Computed values

MgSn3Br8 [C222] by r2SCAN+rVV10 => electrons per atom (filled shells, Sn 5s) 2.0, band centre from the valence band top (filled shells, Sn 5s) -5.78 eV, electrons per atom (filled shells, Sn 5p) 1.5, electrons per atom (filled shells, Br 4p) 5.4, band centre from the valence band top (filled shells, Br 4p) -3.19 eV
NaClO3 [P213] by HSE06 => theoretical least direct gap 7.52 eV, theoretical band gap with spin-orbit coupling 7.51 eV
NpAl2 [Fd-3m] by r2SCAN => field gradient Vzz (Al) 1.23 ×10²¹ V/m², field gradient's asymmetry (Al) 0.00, quadrupole coupling size (Al) 4.36 MHz, highest NQR line (Al) 1.31 MHz
Ti6FeRu [I4/mmm] by r2SCAN => largest spin moment within a sphere 1.08 μB
CaCrMnP2 [I-4m2] by r2SCAN => log moment slope with log volume 0.53, hydrostatic bulk modulus 53.4 GPa
ScPtCuAu [I-4m2] by r2SCAN => wavelength (dip in reflectance) 720 nm, reflectance (dip in reflectance) 52 %
Sr3PbCl8 [I4/mmm] by r2SCAN+rVV10 => formation energy -2.55 eV/atom
BiAlS [C2/m] by r2SCAN+rVV10 => nearest neighbours (Al–S) 2.29 Å, nearest neighbours (Bi–Al) 2.71 Å